r2SCAN predicts that an O atom (bonded to 2 Ga; 2.95 Å from the defect) at interstitial H (charge -1; as H on metal; nearest metals Ga at 1.5 Å, Zn at 2.6 Å, Ga at 3.0 Å, Ga at 3.0 Å and Ga at 3.1 Å) in amorphous In-Ga-Zn oxide (In:Ga:Zn = 1:3:2) (remark: not checked against measurements; a learned potential made the glass; usually not the lowest form at this charge; without the cell's charged background, about 0.2 eV higher per unit of positive charge; with the core hole its sign may differ) has a ΔE<sub>B</sub>(O 1s, initial state) with respect to the pristine-film O average of -0.81 eV and an O 1s binding energy shift in the initial-state approximation, relative to the same atom without the defect of -0.01 eV. transition-state theory on r2SCAN+rVV10 predicts that the reaction O-H* + WCl5 → O-WCl4* + HCl at a full inhibitor layer of (dimethylamino)trimethylsilane (bound by SiMe3(NMe2) + H* → SiC3H9* + C2H7N; 2.8 per nm²), less one molecule per cell, on a-SiO<sub>2</sub> with an OH site density of 4.1 sites/nm² (supercell area 1.45 nm², p<sub>gas</sub> = 10 Pa) (remark: not checked against measurements; from a constrained structure, not a true saddle; one patch of a glass that a learned potential made; the slab has a lower form; with estimated vibrations) has a k<sub>B</sub> T² d ln k/dT for the reaction from the adsorbed state at 400 °C of 0.67 eV, a log10 A (s⁻¹), reaction from the adsorbed state, 400 °C of 13.2, a log10 k<sub>fwd</sub> (k<sub>fwd</sub> in s⁻¹, adsorbed reactant) at 400 °C of 8.2, a log10(k<sub>rev</sub>/s⁻¹) at 400 °C of 10.2 and a log10 of the reactive sticking coefficient at 400 °C of -3.2. HSE06 on r2SCAN geometries (VASP) gives P substituting for As at the (110) antiphase boundary in cubic GaAs [F-43m] (laterally displaced from the ideal structure, net charge 0 e (e > 0)) (remark: not checked against measurements; the reference site may not be converged) an E<sub>seg</sub> at the site nearest the fault plane, negative for binding of 0.025 eV and a segregation energy at the lowest-energy site near the fault (negative = bound) of -0.023 eV. r2SCAN+rVV10//rev-vdW-DF2 gives EtCp* → cyclo[C(CH<sub>2</sub>CH<sub>2</sub>)CHCHCHCH]* + H* on Ru(10-11) (remark: not checked against measurements) a ΔE<sub>r</sub> (each adsorbed species calculated separately) of -0.39 eV. rev-vdW-DF2 gives BH<sub>2</sub>N(C(CH<sub>3</sub>)(NCH<sub>3</sub>))(CH<sub>3</sub>)(ads) on Ni(111) a d<sub>min</sub>(B–Ni), adsorbate B to surface Ni of 2.02 Å, a d<sub>min</sub>(H–Ni), adsorbate H to surface Ni of 1.67 Å, a d<sub>min</sub>(N–Ni), adsorbate N to surface Ni of 1.96 Å, an internal B-H bond length of the adsorbate of 1.30 Å, an internal B-N bond length of the adsorbate of 1.51 Å and a longest N-C bond length in the adsorbate of 1.48 Å. r2SCAN predicts that wurtzite AlN with Mg on 8.33% of the cation sites and Hf on 8.33% of the cation sites ((0001) film at 0% biaxial strain, one quasi-random Al40Mg4Hf4N48 cell) (remark: not checked against measurements) has a low-frequency dielectric constant for E ⊥ c, clamped cell of 8.34 and an ε<sub>zz</sub> (static, z ∥ c) at constant strain of 10.79. LAK on r2SCAN geometries gives a Zn atom (bonded to 4 O; 3.78 Å from the defect) at an O vacancy holding one H (charge -1; as H on metal; the missing O was bonded to 2 In and 1 Ga; nearest metals Ga at 1.5 Å, In at 1.8 Å, In at 2.3 Å, Zn at 3.1 Å and Zn at 3.2 Å) in amorphous InGaZnO4 (cooled at 3 K/ps) (remark: such values missed their lab check; a learned potential made the glass; it may ionize in a larger cell; metals trap two of the electrons, and in HSE06 such forms are almost never as stable as charge +1) a QCC C_Q for Zn-67 of -11.7 MHz. ωB97M-V//ωB97X-D3(BJ) predicts that dissociative ionization of gaseous RuI(CO)<sub>4</sub> to RuI(CO)<sub>3</sub>⁺ + CO + 2e⁻ by electron impact (remark: not checked against measurements) has a thermochemical reaction threshold ΔE(0 K) of 8.93 eV. HISS gives an H interstitial near where pseudomorphic Al<sub>0.25</sub>Ga<sub>0.75</sub>N meets the (0001) face of GaN (0.1 Å into the Al0.25Ga0.75N from interface 2, the N face, (000-1), of GaN against Al0.25Ga0.75N, bonded to 1 Ga + 1 N at charge +1, bonded to 1 Al + 2 Ga at charge -1) (remark: one site in one model; the same calculation in HSE06 missed its lab check) an effective correlation energy U (negative for negative-U behavior), charge state 0 of -1.94 eV. HSE06 predicts that an O vacancy in amorphous In-Zn oxide (In:Zn = 1:1) (162-atom sample no. 3) (remark: a learned potential made the glass; not checked against measurements) has a long-range E<sub>m</sub> from the lowest-energy site in the +2 charge state of 1.03 eV. optB88-vdW//rev-vdW-DF2 predicts that *CH<sub>3</sub>C(O)<sub>2</sub>CHC(CH<sub>3</sub>)O → *CH<sub>3</sub>C(O)<sub>2</sub>CHC(CH<sub>2</sub>)O + *H over Mo(110) (remark: the same calculation in rev-vdW-DF2 missed its lab check) has a forward activation barrier from the adsorbed reactant of 0.49 eV. scalar-relativistic LDA predicts that an isolated pair of neutral Nb and Os atoms (lowest electronic state found, relative to the separate atoms) (remark: not checked against measurements; lacks spin-orbit coupling, which matters here) has an interaction energy at a separation of 1.8 Å of -6.824 eV and an interaction energy at a separation of 2 Å of -8.096 eV. B2GP-PLYP-D3(BJ)//ωB97X-D3(BJ) predicts that the gas-phase dissociation GaMe2(OiPr) → GaMe(OiPr) + CH3 (remark: not checked against measurements) has a bond dissociation energy at 0 K of 3.15 eV. PBEsol ΔSCF on r2SCAN+rVV10 geometries predicts that a surface Hf atom (bonded to 6 O, and to F of the adsorbate; 1.7 Å below the adsorbate-free surface's top heavy atom; Hf-O 2.12 to 2.26 Å, Hf-adsorbate F 1.97 Å; one of 2 alike) beside reacted NF3 (split into FN (on O) and 2 × F (on Hf)) on OH-terminated m-HfO<sub>2</sub>(-111) (terminal OH: 2.3 nm⁻², bridging OH: 2.3 nm⁻²) (0.76 nm⁻² coverage) (remark: its lab check passed, but had no case like this; its calibration, in a metal, may not carry over; other products may be lower; less sure for a transition metal in a compound) has a BE(Hf 4f7/2) relative to E<sub>vac</sub> of the surface prior to adsorption (single-line experimental calibration) of 21.01 eV. scalar-relativistic r2SCAN predicts that an isolated pair of neutral K and Mn atoms (lowest electronic state found) has a highest occupied one-electron energy level at an internuclear separation of 1.1 Å of -4.13 eV, a highest occupied one-electron energy level at an internuclear separation of 1.2 Å of -4.30 eV, a highest occupied one-electron energy level at an internuclear separation of 1.3 Å of -3.82 eV, a highest occupied one-electron energy level at an internuclear separation of 1.4 Å of -3.49 eV, a highest occupied one-electron energy level at an internuclear separation of 1.5 Å of -2.97 eV and a highest occupied one-electron energy level at an internuclear separation of 1.6 Å of -3.12 eV. r2SCAN molecular dynamics gives one impact of a neutral 35 eV Ar atom on chlorine-terminated silicon (100) in the 2×1 reconstruction (one Cl at each end of every dimer) (incident along the normal, on a line that passes 1.91 Å from Si 1.2 Å below the top and 0.14 Å from Si 2.5 Å below the top, slab at 0 K, depths below the host's highest atom, negative above it) (remark: one trajectory, not a mean) an E<sub>k</sub>(slab) after 1 fs of 0.00 eV, an E<sub>k</sub>(slab) after 6 fs of 0.00 eV, an E<sub>k</sub>(slab) after 11 fs of 0.00 eV, an E<sub>k</sub>(slab) after 16.1 fs of 0.02 eV, an E<sub>k</sub>(slab) after 21.2 fs of 0.08 eV and an E<sub>k</sub>(slab) after 26.3 fs of 0.19 eV. ωB97M-V/SMD//B3LYP-D4 gives the third intermediate in the aqueous cleavage of the Si-N bond of Si(NH2)3-N(SiH3)2 (a cluster model of silicon nitride) by HF with acetic acid (3 further explicit waters, etchant at 1 mol/L, its parts already together, associative path; at this point: adduct) a Wiberg bond order (WBO) of the silicon–nitrogen bond to the leaving group of 0.62, a partial charge on the central Si from IAO population analysis of 1.74 e and an IAO atomic charge on the departing N atom of -1.32 e. PBEsol gives the band of the C-H stretch of CH bonded to three C (one mode per cell) at the reacting site before the step C-H* + HfCl4 → C-HfCl3* + HCl on diamond (111) face with all top-layer carbon atoms singly terminated by hydrogen (lateral cell size 0.9 nm²) an average interatomic distance in the bonds that stretch of 1.116 Å. r2SCAN-D4//ωB97X-D3(BJ) predicts that the reaction IrO<sub>2</sub>(OH)(g) → IrO<sub>2</sub>(g) + OH(g) (remark: not checked against measurements) has a bond dissociation energy at 0 K of 3.87 eV. r2SCAN+rVV10 gives tricarbonyl(trimethylenemethane)ruthenium adsorbed on a full inhibitor layer of trimethoxy(propyl)silane (bound by Si(nPr)(OMe)3 → SiC6H15O3* + ½ H2; 1.8 per nm²) on clean (111) surface of platinum (lateral cell area: 1.67 nm²) (remark: not checked against measurements) an E<sub>ads</sub> of the molecule (negative = bound) of -0.59 eV. LDA gives a 5-layer stack of WSe2 in AbA BcB CaC BcB AbA stacking (sites labeled bottom to top, uppercase for anions and lowercase for cations) (remark: not checked against measurements) an E<sub>v</sub> vs. top-surface vacuum level of -4.973 eV and an E<sub>C</sub> − E<sub>vac</sub>,top of -4.002 eV. scalar-relativistic CCSD(T) gives an isolated system of one neutral argon atom and one neutral molybdenum atom (lowest electronic state found, relative to the separated-atom limit) (remark: not checked against measurements) an interaction energy at a separation of 0.35 Å of 3761.4 eV, an interaction energy at a separation of 0.4 Å of 2624.3 eV, an interaction energy at a separation of 0.45 Å of 1871.4 eV, an interaction energy at a separation of 0.5 Å of 1377.7 eV, an interaction energy at a separation of 0.6 Å of 801.6 eV and an interaction energy at a separation of 0.7 Å of 493.9 eV. r2SCAN + SOC gives Nb4V2Si5 [Ibam] (r2SCAN structure, axes c < a < b) a (ρ₀λ)_a, constant mean free path of 19.3 ×10⁻¹⁶ Ω m², a ρ₀λ product along b (constant mean free path approximation) of 31.2 ×10⁻¹⁶ Ω m², a ρ₀λ product along c (constant mean free path approximation) of 16.3 ×10⁻¹⁶ Ω m² and a ρλ product (constant mean free path, from the direction-averaged conductivity) of 20.6 ×10⁻¹⁶ Ω m². r2SCAN predicts that hafnium-doped R3m InGaZnO<sub>4</sub> with a dopant concentration of 1.4×10²¹ cm⁻³ (11.1% of the zinc sites) (undoped r2SCAN cell shape and volume, crystal with Ga layers distinct from Zn layers, periodically placed neutral dopants) (remark: not checked against measurements) has a mean normal strain (ε<sub>xx</sub> + ε<sub>yy</sub> + ε<sub>zz</sub>)/3 on freeing the cell of 0.683 %, a relative change in lattice parameter c on relaxing the cell of 0.990 %, a basal-plane strain upon cell relaxation of 0.530 %, a ratio of linear lattice strain to dopant concentration, ε/N of 5.01 Å³ and a computed band gap change due to dopant-induced lattice strain alone of -0.087 eV. rev-vdW-DF2 gives *NH<sub>2</sub> + *O → *NH + *OH on the mixed Al/Ni-terminated NiAl(110) surface (remark: not checked against measurements) a ΔE<sub>r</sub> (each adsorbed species calculated separately) of 0.20 eV. RPBE predicts that fcc-Cu(111)/Cl/fcc-Cu(111) with an interfacial Cl areal density of 3 nm⁻² (bottom-up layer sequence, 0° between close-packed rows, leads aligned with one another) (remark: the same calculation in r2SCAN missed its lab check; an idealized interface) has a minimum work of separation of 1.10 J m⁻². PBEsol (partly with r2SCAN force constants) + T-matrix and Boltzmann transport predicts that the Na<sub>Ga</sub> defect in monoclinic Ga<sub>2</sub>O<sub>3</sub> (octahedrally coordinated Ga site, q = -2, defect density 1e20 cm⁻³, without phonon-carrier scattering) (remark: the same calculation in r2SCAN missed its lab check on dopants that give free carriers; the longest shear waves are probably too slow) has an average inverse relaxation time for phonon-defect scattering at 1 THz (mass term only) of 0.039 ns⁻¹. r2SCAN+rVV10 on rescaled rev-vdW-DF2 geometries gives Sb substituting for one Ir atom at a depth of 0.8 Å in Si-terminated IrSi(011) (lattice parameters b < a < c, Sb moves off the lattice site on relaxation) (remark: the same calculation in rev-vdW-DF2 missed its lab check on pure metals; metastable, as the impurity lies lower away from the site) a substitutional impurity formation energy (μ_Sb set by gaseous SbH<sub>3</sub> minus 3/2 H<sub>2</sub>, μ_Ir by bulk solid Ir) of -0.73 eV. HSE06 predicts that the B<sub>i</sub> defect in rutile SnO<sub>2</sub> (minimum-energy geometry along the jump path) (remark: not checked against measurements) has a lowest of the three principal elastic dipole components, charge +3, Fermi level pinned to the VBM (positive = lattice dilation) of 3.6 eV, a median eigenvalue of P<sub>ij</sub> for q = +3 and E<sub>F</sub> = E<sub>v</sub> (positive = lattice expansion) of 3.6 eV and a most positive principal value of the elastic dipole tensor for charge state +3, Fermi level pinned at the VBM (positive for an expansive defect) of 9.9 eV. transition-state theory on ωB97M-V//r2SCAN+rVV10 gives the reaction N-H* + PCl3 → N-PCl2* + HCl on a-Si<sub>3</sub>N<sub>4</sub> with 4.3 NH<sub>2</sub>/nm² and 4.3 NH/nm² (supercell area 1.16 nm², p<sub>gas</sub> = 10 Pa) (remark: not checked against measurements; its edge-sharing tetrahedra may be unusually reactive; one patch of a glass that a learned potential made; the adsorbed by-product has given its proton to another atom; the slab has a lower form) an E<sub>a</sub> for desorption of the gaseous product (Arrhenius, 250 °C) of 1.10 eV and a base-10 logarithm of the product desorption rate constant in s⁻¹ at 250 °C of 5.7. RPBE ΔSCF on r2SCAN+rVV10 geometries gives an N atom (bonded to 3 H, and to Si of the surface) of intact adsorbed NH3 on pristine CoSi<sub>2</sub>(111) terminated by a complete Si–Co–Si triple layer (0.91 nm⁻² coverage) (remark: its lab check passed, but had no case like this) a N 1s BE (vs. E<sub>F</sub>, one-point calibration to experiment) of 401.21 eV. a collision-limit estimate on ωB97M(2)//PBE0-D3(BJ) with Lindemann falloff gives the gas-phase reaction cyclo[C(O)CH2CHCHCHCHCHCH] → cyclo[C(O)CHCHCHCHCHCHCH] + H (remark: not checked against measurements; a species has a lower, rearranged form) a log₁₀ k<sub>ub</sub> (s⁻¹), upper bound at T = 300 °C and p(N<sub>2</sub>) = 100 Pa of -17.3.